First-principles data

Crystal & System & Functional & Remark & Binding-energy shift of the P 2p photoemission peak from its position in the defect-free material [eV] & Initial-state component of the phosphorus 2p XPS chemical shift, referenced to the defect-free host [eV] & Final-state contribution to the P 2p core-level shift relative to the perfect crystal [eV] \\
\hline
cubic GaP & H_i-H_i, charge 0, atom: P with 4 Ga at 2.35 to 2.39 Å, 2.8 Å from the defect & r2SCAN ΔSCF & such values missed their lab check, which had only other elements; one k-point can split like atoms by about 0.3 eV & -0.05 & -0.03 & -0.02 \\